| Crystal | Symmetry | System | Functional | Remark | Result |
|---|---|---|---|---|---|
| MnSn | P6/mmm, No. 191 | (10-11) slab, 10.6 Å thick film | optB86b-vdW | - | density of states within about 0.2 eV of the Fermi level 0.744 states/eV per atom; spin polarisation near the Fermi level -41.42 %; largest spin moment on one atom 3.497 μB |
| YAu | - | (100)-oriented film, thickness ≈ 11 Å, Pd substituted for the outermost Au | hybrid DFT (HSE06) | - | density of states within about 0.2 eV of the Fermi level 0.567 states/eV per atom |
| NaCl-type ruthenium monohydride | - | (110) slab, 7.0 Å thick film | hybrid DFT (HSE06) | - | density of states within about 0.2 eV of the Fermi level 0.633 states/eV per atom |
| NiSn2 | Pnma | (010) surface, 4.0 Å film | TM | doubtful | density of states within about 0.2 eV of the Fermi level 0.764 states/eV per atom |
| MgY2 | Cmcm, No. 63 | (001) slab, 8.1 Å thick film | DFT (r2SCAN) | - | density of states within about 0.2 eV of the Fermi level 1.497 states/eV per atom |
| V4N3 | I4/mmm, No. 139 | (100) slab, 8.1 Å thick film | HISS | - | density of states within about 0.2 eV of the Fermi level 0.273 states/eV per atom |
| PdPtSb2 | P-3m1 | - | v2-sregTM | - | density of states within about 0.2 eV of the Fermi level 0.502 states/eV per atom; mean Fermi velocity 6.871 10⁵ m/s |
| NiCu3 | Pmmn, No. 59 | (001) slab, 12.9 Å thick film | DFT (r2SCAN) | doubtful | density of states within about 0.2 eV of the Fermi level 0.414 states/eV per atom |
| Y3AuAl3Si2 | P-62m, No. 189 | (10-10) slab, 12.0 Å thick film | DFT (r2SCAN) | - | density of states within about 0.2 eV of the Fermi level 0.408 states/eV per atom |
| Y4AlSe2 | Cmcm | (010) surface, 13.2 Å film | DFT-PBEsol | - | density of states within about 0.2 eV of the Fermi level 0.923 states/eV per atom |
| Au2Sn | I4/mmm | (100) surface, 13.0 Å film | DFT (r2SCAN) | - | density of states within about 0.2 eV of the Fermi level 0.308 states/eV per atom |
| Ta2Nb7 | C2/m, No. 12 | (010) slab, 4.6 Å thick film | hybrid DFT (HSE06) | doubtful | density of states within about 0.2 eV of the Fermi level 1.013 states/eV per atom |